First-principles data

crystal; symmetry; system; functional; density of states within about 0.4 eV of the Fermi energy [states/eV per atom]
Ga2NAs; R3m; Sb substituting for As, 1 in 7; PBEsol; 0.173